First-principles data

BiBr$_{3}$ [No. 12] by HSE06+D3 → theoretical energy gap 3.4 eV
Ac$_{2}$O$_{2}$Te [No. 139] by HSE06 → theoretical energy gap 2.9 eV
TiPbO$_{4}$ [No. 13] by HSE06 → theoretical energy gap 3.0 eV
TaSe$_{2}$Cl$_{2}$ [No. 2] by HSE06 → theoretical energy gap 1.6 eV
α-quartz-type GaAsO4 [P3121] by HSE06 → theoretical energy gap 5.4 eV
SrBa$_{3}$O$_{4}$ [No. 221] by HSE06 → theoretical energy gap 3.5 eV
SrAl2S4 [I-42d] by HSE06 → theoretical energy gap 3.1 eV
ThTe2 [P63/m] by r²SCAN+rVV10 → theoretical energy gap 0.2 eV
CsGeI3 [R3m] by r²SCAN+rVV10 → theoretical energy gap 0.8 eV [measured: band gap 1.6 eV]
Cu$_{3}$Na$_{3}$Se$_{2}$S [No. 63] by HSE06 → theoretical energy gap 1.4 eV
IrTbSb [No. 216] by r2SCAN (remark: 4f levels left out) → theoretical energy gap 0.0 eV
Nb3CuPb [P4/nmm] by r2SCAN → theoretical energy gap 0.0 eV